Simulation summary

ωB97M-V/C-PCM//B3LYP-D4 run on the aqueous cleavage of the Ti-O bond of TiF3-OSi(OH)3 (a cluster model of a silicate of Ti) by HF with H3O⁺, 3 further explicit waters, etchant at 1 mol/L, its parts already together, a path on which the metal first binds the new group (remark: this method missed its lab check; the metal has fewer neighbors than in many solids, so may react far more easily than its film; the metal may hold too few waters; ωB97M-V's barriers on metals are below measured ones; forms with a further bridge, which can be much lower, were left out) finished: Gibbs energy of activation at 25 °C taken as the largest increase from the reactants or any preceding minimum = 38.5 kJ/mol, base-10 logarithm of the per-bond Eyring rate in s⁻¹ at 25 °C and a pre-associated etchant concentration of 1 mol L⁻¹ = 6.0
ωB97M-V/SMD//B3LYP-D4 run on the aqueous cleavage of the Si-O bond of Si(OSiH3)(OH)F-OSiH3 (a cluster model of SiO2) by HF2⁻ with NH4⁺, 3 further explicit waters, etchant at 1 mol/L, its parts already together, an alternative to the lowest path found, associative path (remark: this method missed its lab check) finished: Gibbs energy of activation at 25 °C taken as the largest increase from the reactants or any preceding minimum = 47.2 kJ/mol
ωB97M-V/C-PCM//B3LYP-D4 run on reaction of the F⁻ anion with the silicon nitride model compound SiF₃-NHSiH₃ to break the Si–N bond under aqueous conditions, 1 M etchant, 6 more waters treated explicitly, associative channel, distinct from the lowest-lying path found (remark: this method missed its lab check; ωB97M-V's Si-N barriers are far below those from measured etch rates) finished: Gibbs energy of activation at 25 °C taken as the largest increase from the reactants or any preceding minimum = 27.9 kJ/mol
PBE0-D3(BJ)/SMD//B3LYP-D4 run on Hf–O scission reaction between H₃PO₄ and a water-solvated hafnium silicate cluster (HfF₃-OSi(OH)₃), explicit solvation by 3 further H2O, 1 mol dm⁻³ etchant, mechanism in which the metal first coordinates the new ligand (remark: this method missed its lab check; the metal has fewer neighbors than in many solids, so may react far more easily than its film; the metal may hold too few waters; ωB97M-V's barriers on metals are below measured ones; forms with a further bridge, which can be much lower, were left out) finished: Gibbs energy of activation at 25 °C taken as the largest increase from the reactants or any preceding minimum = 46.1 kJ/mol, log₁₀(k_TST/s⁻¹) per bond (25 °C, [etchant] = 1 M) = 4.7